{"compound": "otherwise clean Si(001)-2×1 with its in-plane lattice constant strained by +1.5%", "system": "reaction BH2* → BH* + H* (decomposition of an adsorbed fragment; the group's H moves to a surface Si atom that is three or more bonds from its site, and its B atom bonds to a surface Si atom that is two bonds from its site) at the two atoms of one dimer (Si-BH2 and Si-H), 2.44 nm² surface cell", "method": "transition-state theory on HSE06-D3(BJ)//r2SCAN+rVV10", "remark": "r2SCAN+rVV10 missed its lab check on barriers; a bare dimer is flat rather than buckled in some state; a spin crossing wasn't calculated; on this stretched face a flat dimer may be lower; other bonds change too; the surface rearranged as it relaxed", "log10 of the rate constant of crossing the barrier in s⁻¹ (400 °C)": -0.6, "log10 of the rate constant of crossing the barrier in s⁻¹ (600 °C)": 2.6, "log10 of the rate constant of crossing the barrier in s⁻¹ (800 °C)": 4.7, "log10 of the rate constant of crossing the barrier in s⁻¹ (1000 °C)": 6.1}
{"compound": "α-cristobalite SiO₂(101) with 4.9 Q3 silanols (single Si-OH) per nm²", "system": "reaction O-TaCl4* + BH3 → O-TaHCl3* + BH2Cl (ligand swap with a co-reactant; following O-H* + TaCl5 → O-TaCl4* + HCl; the grafted Ta is bonded to one O and one OH of the surface), 1.63 nm² surface cell", "method": "transition-state theory on ωB97M-V//r2SCAN+rVV10", "remark": "not checked against measurements; the products lie above the transition state; the saddle may be that of another motion", "log10 of the rate constant of crossing the barrier in s⁻¹ (from the adsorbed state, 300 °C)": 6.9, "log10 of the rate constant of crossing the barrier in s⁻¹ (from the adsorbed state, 400 °C)": 8.2}
{"compound": "H-covered Si(001)-2×1, with its top three layers of Ge", "system": "reaction H* + H* → H2(g) (recombinative desorption) with one atom from each of two neighbouring top atoms that aren't dimerised (GeH-H and GeH-H), 2.36 nm² surface cell", "method": "transition-state theory on rev-vdW-DF2//r2SCAN+rVV10", "remark": "r2SCAN+rVV10 missed its lab check on barriers; a lower path may exist", "log10 of the rate constant of crossing the barrier in s⁻¹ (400 °C)": 1.0, "log10 of the rate constant of crossing the barrier in s⁻¹ (600 °C)": 4.4, "log10 of the rate constant of crossing the barrier in s⁻¹ (800 °C)": 6.6, "log10 of the rate constant of crossing the barrier in s⁻¹ (1000 °C)": 8.0}